titanium monosilicide (TiSi) [Cmmm], (100) face, film 10.8 angstroms in thickness by GGA-PBE (remark: doubtful) -> N(E) within ~0.2 eV of E_F 0.633 states/eV per atom
TiPdSi(110) [F4̄3m], film 8.2 angstroms in thickness by HSE03 (remark: doubtful: the step to a band edge, which was taken from another method's bands, may not hold here) -> computed electronic band gap 0.3 eV
YCI, neutral I vacancy defect in a sheet, supercell size: 24 atoms by LDA (remark: doubtful) -> electron work function 4.0 eV
Ga₅AlSb₆ [P2], neutral Ga vacancy defect (site 2 of 3), 24-atom cell, μ_i = μ_i(pure element) by GGA-PBE (remark: doubtful: it includes the strain energy of another functional's geometry) -> defect formation enthalpy ΔH_f 1.7 eV
YSc(112̄0) [P6̄m2], film 6.9 angstroms in thickness by LDA -> N(E) within ~0.2 eV of E_F 1.825 states/eV per atom
ScInGaN₃ [P3m1] by PW91 (remark: doubtful: it includes the strain energy of another functional's geometry) -> enthalpy of formation -0.7 eV per atom
monoclinic lanthanum niobate(010), film 5.7 angstroms in thickness by GGA-PBEsol -> VBM depth below vacuum 6.8 eV
NiAs-type CrSb [P63/mmc], (10-10) surface, 3.5 Å film by GGA-PBE (remark: doubtful: a reported test of magnetic order or of stability may not show what is said of it) -> magnetic moment per atom 1.5 μB/atom
C40 tantalum disilicide(0001) [P6₄22], film 4.4 angstroms in thickness by GGA-PBE -> electron work function 4.5 eV [expt.: TaSi2 (P6222): work function = 4.71 eV (298 K)]
Sc₄AsP₃ [Pm3̄m] by HSEsol -> computed electronic band gap 0.0 eV
Sr₂NiTeO₆ [I4/m], La substituting for Sr, site fraction 1/10 by GGA-PBE (remark: not the ground state) -> total spin moment per cell 9 μ_B, highest spin moment of any atom 1.463 μ_B
Cs₂AuCuO₂(010) [C2/m], film 5.8 angstroms in thickness by r²SCAN -> VBM depth below vacuum 2.0 eV
Fe₄SbAs [P4mm], neutral As self-interstitial, supercell size: 24 atoms by GGA-PBEsol -> displacement d_max of the most displaced host atom 1.967 Å
Cd₂HgZnS₄ [P3m1], neutral Cd on the Zn site, 32-atom cell, μ_i = μ_i(pure element) by RPBE -> defect formation enthalpy ΔH_f 0.1 eV
PdAu [P4/nmm] by GGA-PBE -> avg. Fermi velocity v_F 3.881 10⁵ m/s
SnSi₄C₅ [I4̄] by HSE06 -> computed widest DOS gap near the Fermi level E_F 2.495 eV, computed energy separation between the highest filled and lowest empty states 2.495 eV
rock salt indium nitride, neutral C interstitial defect, supercell of 32 atoms, under nitrogen-rich conditions by GGA-PBEsol -> defect formation enthalpy ΔH_f 4.0 eV
aluminum antimonide (AlSb), (110) face, film 19.8 angstroms in thickness by r²SCAN -> VBM depth below vacuum 5.1 eV [expt.: ionisation energy = 5.22 eV (single crystal, (110) face, 2e+17 carriers per cm³, 300 K, p-type, photoemission threshold)]
KF [Fm-3m], (001) surface, 5.3 Å film by GGA-PBEsol -> surface energy σ 0.2 J/m2
HfNbCN [P4/mmm] by GGA-PBE -> enthalpy of formation -1.1 eV per atom
WMoS2Se2 [Pm], sheet, 2 layers by rev-vdW-DF2 (remark: doubtful) -> electron affinity χ 5.2 eV
MgZn₃O₄ [P4̄3m], Cu substituting for Zn, 16.7% Cu substitution by PBE+D3 -> total spin moment per cell 1 μ_B, highest spin moment of any atom 0.758 μ_B
GeSi₃C₃Sn [P3m1], Ga substituting for Ge, site fraction 1/4 by GGA-PBEsol -> substitution energy -0.4 eV
Pb₅SeTe₄(112̄0) [R3̄m], film 9.0 angstroms in thickness by GGA-PBEsol -> VBM depth below vacuum 4.8 eV